Within DD-PBE0 on HSE06 geometries, As on Ga's site next to B on Ga's site in zinc-blende GaAs (F-43m) (charge +1, spin 1/2, about Cs symmetry, nucleus: Ga with 4 As at 2.45 to 2.49 Å, 5.72 Å from the atom with the most spin) is found to have a net spin on the atom (in its Voronoi cell) of 0.022 electrons.
The oxygen-tungsten pair (O<sub>i</sub>–W<sub>Hf</sub>) in baddeleyite-type HfO<sub>2</sub> (charge +1, spin 1/2, about C1 symmetry, nucleus: Hf with 8 O at 2.02 to 2.48 Å, 2.17 Å from the atom with the most spin) was studied in PBEsol on HSE06 geometries (remark: this charge is never the stable one), where its net spin on the atom (in its Voronoi cell) equals -0.010 electrons.
Within DD-PBE0 on HSE06 geometries, an indium antisite on the phosphorus site (InP) in zincblende InP (charge +2, spin 1, about C3v symmetry, nucleus: P with 4 In at 2.52 to 2.57 Å, 4.3 Å from the atom with the most spin, mean of 6 alike) (remark: the ground state is unsure) is found to have a net spin on the atom (in its Voronoi cell) of 0.061 electrons.
Within DD-PBE0 on HSE06 geometries, chromium at the silicon position (CrSi) in Si<sub>2</sub>N<sub>2</sub>O (Cmc2<sub>1</sub>) (charge -1, spin 3/2, about C1 symmetry, nucleus: Si with 1 O at 1.63 Å and 3 N at 1.67 to 1.74 Å, 3.06 Å from the atom with the most spin) is found to have a net spin on the atom (in its Voronoi cell) of 0.007 electrons.
The titanium-oxygen pair (TiSi–OC) in 4H-SiC (4H polytype, charge -1, spin 1/2, on the hexagonal site of C and the quasi-cubic site of Si, about Cs symmetry, nucleus: Ti with 1 O at 2.04 Å, 3 C at 2.07 to 2.30 Å and 1 Si at 2.61 Å, part of the defect and with the most spin) was studied in DD-PBE0 on HSE06 geometries, where its net spin on the atom (in its Voronoi cell) equals 0.794 electrons.
Within r2SCAN on HSE06 geometries, ruthenium at the gallium position (RuGa) in zincblende GaP (charge -1, spin 1, about C3v symmetry, nucleus: Ru with 4 P at 2.27 to 2.32 Å, part of the defect and with the most spin) (remark: the ground state is unsure) is found to have a net spin on the atom (in its Voronoi cell) of 1.039 electrons.
Within HSE06, silver at the tin position (AgSn) in rutile SnO<sub>2</sub> (P4<sub>2</sub>/mnm) (charge -1, spin 1, about D2h symmetry, nucleus: Sn with 6 O at 2.06 to 2.07 Å, 5.86 Å from the atom with the most spin, mean of 12 alike) is found to have a net spin on the atom (in its Voronoi cell) of 0.000 electrons.
Within r2SCAN on HSE06 geometries, Zr on In's site next to interstitial F in bixbyite In2O3 (Ia-3) (charge +1, spin 1/2, on the In site with 6 O at a mean 2.19 Å, about C1 symmetry, nucleus: F with 1 Zr at 2.09 Å, 1 In at 2.17 Å and 1 O at 2.23 Å, part of the defect, 2.23 Å from the atom with the most spin) (remark: a lower, rearranged state exists) is found to have a net spin on the atom (in its Voronoi cell) of 0.076 electrons.
The vacancy-hafnium pair (VLa–HfLa) in A-La<sub>2</sub>O<sub>3</sub> (charge -3, spin 1/2, about C1 symmetry, nucleus: Hf with 5 O at 1.99 to 2.13 Å, part of the defect, 4.05 Å from the atom with the most spin) was studied in DD-PBE0 on HSE06 geometries (remark: not fully relaxed; probably depends on the cell's size), where its net spin on the atom (in its Voronoi cell) equals 0.011 electrons.
The gallium-gold pair (GaSi–AuSi) in diamond cubic Si (Fd-3m) (charge 0, spin 1, about C3v symmetry, nucleus: Au with 3 Si at 2.42 Å and 1 Ga at 2.66 Å, part of the defect and with the most spin) was studied in DD-PBE0 on HSE06 geometries (remark: the ground state is unsure), where its net spin on the atom (in its Voronoi cell) equals 0.311 electrons.
The hydrogen-titanium pair (H<sub>i</sub>–Ti<sub>Al</sub>) in w-AlN (charge -1, spin 1/2, about Cs symmetry, nucleus: Ti with 1 H at 1.73 Å and 4 N at 1.99 to 2.13 Å, part of the defect and with the most spin) was studied in HSE06, where its net spin on the atom (in its Voronoi cell) equals 0.840 electrons, its net s spin on the atom (in its PAW sphere) equals 0.007 electrons, its net p spin on the atom (in its PAW sphere) equals 0.007 electrons and its net d spin on the atom (in its PAW sphere) equals 0.818 electrons.
The silicon-boron pair (SiHf–BSi) in HfSiO<sub>4</sub> (I4<sub>1</sub>/amd) (charge -2, spin 1/2, about Cs symmetry, nucleus: Si with 3 O at 1.75 to 1.80 Å, part of the defect and with the most spin) was studied in HSE06, where its net spin on the atom (in its Voronoi cell) equals 0.606 electrons, its net s spin on the atom (in its PAW sphere) equals 0.263 electrons, its net p spin on the atom (in its PAW sphere) equals 0.148 electrons and its net d spin on the atom (in its PAW sphere) equals 0.002 electrons.
Vanadium at the zirconium position in monoclinic ZrO<sub>2</sub> (P2<sub>1</sub>/c) (charge -1, spin 1, about C1 symmetry, nucleus: V with 7 O at 2.02 to 2.33 Å, part of the defect and with the most spin) was studied in DD-PBE0 on HSE06 geometries, where its net spin on the atom (in its Voronoi cell) equals 1.885 electrons.
The tantalum-lanthanum pair (TaHf–LaZr) in ordered Hf<sub>0.5</sub>Zr<sub>0.5</sub>O<sub>2</sub> (Pc) (polar orthorhombic phase, Hf and Zr in alternate (001) planes, charge +1, spin 1/2, about C1 symmetry, nucleus: La with 8 O at 2.29 to 2.88 Å, part of the defect, 2.32 Å from the atom with the most spin) was studied in r2SCAN on HSE06 geometries (remark: a lower, rearranged state exists), where its net spin on the atom (in its Voronoi cell) equals 0.033 electrons.
Within HSE06, Mg on Al's site next to Si on Al's site in alpha-Al2O3 (R-3c) (charge -1, spin 1/2, about C1 symmetry, nucleus: Si with 3 O at 1.69 to 1.74 Å, part of the defect and with the most spin) (remark: this charge is never the stable one) is found to have a net spin on the atom (in its Voronoi cell) of 0.516 electrons, a net s spin on the atom (in its PAW sphere) of 0.254 electrons, a net p spin on the atom (in its PAW sphere) of 0.141 electrons and a net d spin on the atom (in its PAW sphere) of 0.007 electrons.
Within DD-PBE0 on HSE06 geometries, Y on Ge's site in diamond-cubic Ge (Fd-3m) (at the measured lattice, charge 0, spin 1/2, about C3v symmetry, nucleus: Ge with 3 Ge at 2.51 to 2.52 Å and 1 Y at 3.58 Å, with the most spin) (remark: this charge is never the stable one; probably depends on the cell's size; sensitive to the k-mesh) is found to have a net spin on the atom (in its Voronoi cell) of 0.139 electrons.
The silicon-lithium pair (SiGa–LiGa) in β-Ga<sub>2</sub>O<sub>3</sub> (C2/m) (charge 0, spin 1/2, on the Ga site with 4 O at a mean 1.84 Å and the Ga site with 4 O at a mean 1.84 Å, about C1 symmetry, nucleus: Si with 4 O at 1.60 to 1.67 Å, part of the defect, 4.64 Å from the atom with the most spin) was studied in HSE06, where its net spin on the atom (in its Voronoi cell) equals 0.000 electrons.
Within HSE06, Mn on Ti's site in rutile TiO2 (P42/mnm) (charge -1, spin 2, about D2h symmetry, nucleus: Mn with 6 O at 1.94 to 2.09 Å, part of the defect and with the most spin) is found to have a net spin on the atom (in its Voronoi cell) of 3.740 electrons, a net s spin on the atom (in its PAW sphere) of 0.022 electrons, a net p spin on the atom (in its PAW sphere) of 0.027 electrons and a net d spin on the atom (in its PAW sphere) of 3.687 electrons.
Within DD-PBE0 on HSE06 geometries, Os on Si's site in α-quartz SiO2 (P3221) (charge -1, spin 3/2, about C2 symmetry, nucleus: Os with 4 O at 1.93 to 1.94 Å, part of the defect and with the most spin) is found to have a net spin on the atom (in its Voronoi cell) of 2.336 electrons.
Within r2SCAN on HSE06 geometries, a substitutional vanadium atom in cubic diamond (C) (charge -1, spin 1, about Td symmetry, nucleus: C with 4 C at 1.52 to 1.55 Å, 3.92 Å from the atom with the most spin, mean of 12 alike) is found to have a net spin on the atom (in its Voronoi cell) of 0.002 electrons.
Within PBEsol on HSE06 geometries, the nitrogen-nitrogen pair (NO–NO) in zircon-type ZrSiO<sub>4</sub> (charge -1, spin 1/2, about C1 symmetry, nucleus: Si with 3 O at 1.62 to 1.63 Å and 1 N at 1.71 Å, 1.71 Å from the atom with the most spin) (remark: this charge is never the stable one) is found to have a net spin on the atom (in its Voronoi cell) of 0.013 electrons.
Within DD-PBE0 on HSE06 geometries, Os on Si's site in beta-Si3N4 (P63/m) (charge -1, spin 1/2, about Cs symmetry, nucleus: Si with 4 N at 1.66 to 1.75 Å, 3.09 Å from the atom with the most spin, mean of 2 alike) is found to have a net spin on the atom (in its Voronoi cell) of 0.016 electrons.
Within r2SCAN on HSE06 geometries, nickel at the silicon position (NiSi) in zincblende Si<sub>0.5</sub>Ge<sub>0.5</sub> (F-43m) (an ordered alloy, charge +1, spin 1/2, about C3v symmetry, nucleus: Ge with 1 Ni at 2.31 Å and 3 Si at 2.41 Å, 2.31 Å from the atom with the most spin) (remark: sensitive to the k-mesh) is found to have a net spin on the atom (in its Voronoi cell) of 0.158 electrons.